Crystal & Space group & Case & Method & Remark & Result \\
\hline
Ga3Ag2Ca & P6/mmm & - & BEEF-vdW & - & D(E) averaged from about 0.2 eV below to about 0.2 eV above EF 0.310 states/eV per atom \\
AgNi3N & Pm-3m & - & r2SCAN+rVV10 & - & D(E) averaged from about 0.2 eV below to about 0.2 eV above EF 0.713 states/eV per atom; spin polarisation near the Fermi level -50.86 %; maximum local spin moment 0.365 μ_B \\
NiV5 & Cmmm & - & r2SCAN & - & D(E) averaged from about 0.2 eV below to about 0.2 eV above EF 1.084 states/eV per atom \\
Al2Cd & Fm-3m & - & SOGGA & - & D(E) averaged from about 0.2 eV below to about 0.2 eV above EF 0.323 states/eV per atom; average electron speed at the Fermi level 10.66 10⁵ m/s; G_VRH 6.76 GPa; Hill-averaged Young's modulus 19.59 GPa; C11 66.93 GPa; C12 63.29 GPa \\
Cd2GeSiBi4 & I-4 & - & SOGGA & - & D(E) averaged from about 0.2 eV below to about 0.2 eV above EF 0.086 states/eV per atom \\
BaCaPd2Al4 & Amm2 & - & BEEF-vdW & - & D(E) averaged from about 0.2 eV below to about 0.2 eV above EF 0.403 states/eV per atom \\
CdNiYSi2 & I-4m2 & same cell size and shape as YNiZnSi2 & LDA & - & D(E) averaged from about 0.2 eV below to about 0.2 eV above EF 0.229 states/eV per atom \\
Cu2IrPt & Fm-3m & same cell size and shape as PtAgCu2 & r2SCAN & - & D(E) averaged from about 0.2 eV below to about 0.2 eV above EF 1.230 states/eV per atom; average electron speed at the Fermi level 2.667 10⁵ m/s; spin polarisation near the Fermi level -58.56 %; maximum local spin moment 0.801 μ_B \\
Ni2LaSi & R-3m & - & HISS & - & D(E) averaged from about 0.2 eV below to about 0.2 eV above EF 0.440 states/eV per atom; average electron speed at the Fermi level 5.933 10⁵ m/s \\
CrTa2Ti & P4/mmm & - & MS0 & - & D(E) averaged from about 0.2 eV below to about 0.2 eV above EF 1.250 states/eV per atom; average electron speed at the Fermi level 3.624 10⁵ m/s \\
SnTi5 & Cmmm & - & HSE06 & - & D(E) averaged from about 0.2 eV below to about 0.2 eV above EF 0.660 states/eV per atom \\
PdPtTa2 & Amm2 & same cell size and shape as Zr2PtPd & WC & - & D(E) averaged from about 0.2 eV below to about 0.2 eV above EF 1.270 states/eV per atom; average electron speed at the Fermi level 2.286 10⁵ m/s \\
BeCd3S2Se2 & R3m & - & PBEsol & - & D(E) averaged from about 0.2 eV below to about 0.2 eV above EF 0.123 states/eV per atom \\
Fe2Pt5Mn & I4/mmm & - & r2SCAN & not the ground state & D(E) averaged from about 0.2 eV below to about 0.2 eV above EF 0.571 states/eV per atom; spin polarisation near the Fermi level -28.38 %; maximum local spin moment 4.077 μ_B \\
Cu2Zn3Y & Cmmm & - & PBEsol+SOC & - & D(E) averaged from about 0.2 eV below to about 0.2 eV above EF 0.487 states/eV per atom \\
RhNa2 & Fm-3m & at 1 GPa & r2SCAN+SOC & - & D(E) averaged from about 0.2 eV below to about 0.2 eV above EF 1.845 states/eV per atom; maximum local spin moment 0.772 μ_B; largest magnitude of the atomic orbital moment μL 0.358 μ_B \\
monoclinic TiNi & - & - & r2SCAN & - & D(E) averaged from about 0.2 eV below to about 0.2 eV above EF 0.501 states/eV per atom; average electron speed at the Fermi level 2.707 10⁵ m/s \\
Ni4PtMn & Cmmm & +1.5% axial strain in the [100] direction & AM05 & - & D(E) averaged from about 0.2 eV below to about 0.2 eV above EF 1.156 states/eV per atom; spin polarisation near the Fermi level -44.72 %; maximum local spin moment 3.368 μ_B \\
ordered Ta0.75Nb0.25W & P4/mmm & - & optB88-vdW & - & D(E) averaged from about 0.2 eV below to about 0.2 eV above EF 0.696 states/eV per atom \\
SnCu2Sb & R3m & - & HSE06 & - & D(E) averaged from about 0.2 eV below to about 0.2 eV above EF 0.346 states/eV per atom; average electron speed at the Fermi level 10.67 10⁵ m/s \\
GaFe & Pm-3m & - & mTASK & - & D(E) averaged from about 0.2 eV below to about 0.2 eV above EF 0.834 states/eV per atom; average electron speed at the Fermi level 4.106 10⁵ m/s; spin polarisation near the Fermi level -78.97 %; maximum local spin moment 2.664 μ_B \\
MoCo3 & I4/mmm & - & LDA+SOC & - & D(E) averaged from about 0.2 eV below to about 0.2 eV above EF 1.198 states/eV per atom; maximum local spin moment 0.707 μ_B; largest magnitude of the atomic orbital moment μL 0.038 μ_B \\
NiSb2 & Fm-3m & - & r2SCAN & - & D(E) averaged from about 0.2 eV below to about 0.2 eV above EF 0.331 states/eV per atom; average electron speed at the Fermi level 5.726 10⁵ m/s \\
AlPt & Pm-3m & same cell size and shape as PtCu & PBEsol & - & D(E) averaged from about 0.2 eV below to about 0.2 eV above EF 0.316 states/eV per atom; average electron speed at the Fermi level 10.33 10⁵ m/s \\